Simulation summary

## C10H8Cl2CuI2N2 [P-1], +1.5% uniaxial strain along [100], other dimensions held
r²SCAN+D3(BJ) results
hole mass (harmonic mean over directions): 1.964 m_e
largest spin moment on one atom: 0.593 μB
energy relative to the unstrained cell: 0.189 meV/atom
uniaxial stress, positive in tension: 0.239 GPa